Calculated properties

Calculations on the Mn-C pair (Mn on Cu's site and interstitial C) in Cu in Fm-3m, no. 225 (separated by 3.08 Å, 3 host atoms adjacent to both, 6 Cu around C, 108-site supercell) with r2SCAN yield a nearest C–Cu separation of 1.91 Å.